| Formula | Space group | Case | Method | Result |
|---|---|---|---|---|
| ZrIn2 | Cmmm, no. 65 | - | r2SCAN | reflectance at a wavelength of 450 nm 54 %; reflectance at a wavelength of 550 nm 55 %; reflectance at a wavelength of 633 nm 54 %; reflectance at a wavelength of 650 nm 53 % |
| Ti2CrCoIr2Ga2 | P-4m2 | - | r2SCAN | bulk elastic modulus 193 GPa |
| U3ScSb5 | P63/mcm, no. 193 | - | r2SCAN+rVV10 | lightness in the CIE L*a*b* color space 77; colour parameter a* -1; b* (CIELAB color) 3; CIELAB chroma 3 |
| Gd(SeO4)F | Pnma, no. 62 | - | r2SCAN | shortest Se–O distance 1.62 Å; shortest Gd–F distance 2.23 Å |
| Ba2TeO5 | C2/c | - | r2SCAN | hole effective mass along a direction 2° from [10−1] 3.8 m0; hole effective mass at 22° from the normal to the ab plane 5.2 m0; m*h,b 8.6 m0 |
| BaGeRuO5 | C2/c, no. 15 | Ru-99 Mossbauer data | r2SCAN | isomeric shift of ruthenium referred to Ru metal -0.34 mm/s; Ru Mössbauer quadrupole coupling constant e²qQ 0.35 mm/s; principal EFG component Vzz at the Ru site 4.49 ×10²¹ V/m²; quadrupole asymmetry parameter for ruthenium 0.93 |
| MnGaBrCl4 | C2/m | - | HSE06 | calculated electronic band gap 4.38 eV |
| Y2ZrCu4Si4 | Immm, no. 71 | - | r2SCAN | imaginary part of the dielectric constant due to interband transitions at 3 eV 15; imaginary part of the dielectric constant due to interband transitions at 5 eV 11 |
| ScRh2Sn | I4/mmm | - | r2SCAN | Sn 5p electron count per atom (filled states) 2.8; band center ε_5p − EF of occupied Sn states -4.07 eV |
| C10H10AgBF4N4S | P21212, no. 18 | - | r2SCAN+rVV10 shifted to the HSE06 gap | long-wavelength refractive index 1.74; electronic part of the relative permittivity (εel) 3.03; index of refraction at 589 nm 1.78; Δn (long-wavelength limit) 0.090; birefringence Δn at 589 nm 0.095; Abbe's number 24 |
| Mg2Au8In | Immm, no. 71 | - | r2SCAN | small-sphere absorption in water over the 400–700 nm range 21 μm²/μm³; small-sphere absorption in water over the 700–1350 nm range 2.3 μm²/μm³ |
| Ac3Mg2TcO9 | P-3m1, no. 164 | - | r2SCAN | V/N 12.8 Å^3/atom |